Sr3MgZrO6 (space group R-3c) was studied in r2SCAN meta-GGA, where its volume equals 13.9 Å³/atom. Eu2CuAsF2 (space group R3m) was studied in r2SCAN meta-GGA, where its volume equals 18.8 Å³/atom. Within r2SCAN meta-GGA, Y2Co2I (space group P-6m2) is found to have a volume of 23.5 Å³/atom. Ba2Pt2BeI2 (space group I4/mmm) was studied in r2SCAN meta-GGA, where its volume equals 30.8 Å³/atom. CaNd8S9F8 (space group Amm2) was studied in r2SCAN meta-GGA, where its volume equals 18.8 Å³/atom. boron oxyfluoride (space group Pca2_1) was studied in r2SCAN meta-GGA, where its volume equals 9.6 Å³/atom. LaSm3Bi8O18 (space group Cm) was studied in r2SCAN meta-GGA, where its volume equals 17.6 Å³/atom. Within r2SCAN meta-GGA, Hf2Ti5Al13 (space group Pmm2) is found to have a volume of 16.3 Å³/atom.